Crystal  Case  Functional  Remark  Average gadolinium Born charge along a [e]  Average Born effective charge of Gd along the b axis [e]  Average dynamical effective charge of gadolinium in the c direction [e]  Average scandium Born charge along a [e]  Average Born effective charge of Sc along the b axis [e]  Average dynamical effective charge of scandium in the c direction [e]
perovskite-type GdScO3  (110) epilayer, -2% equibiaxial strain, Pnma, pseudocubic axes chosen so that a ≤ b  PBEsol on r2SCAN+rVV10 geometries  not checked against measurements  4.04  4.04  3.54  4.08  4.08  3.95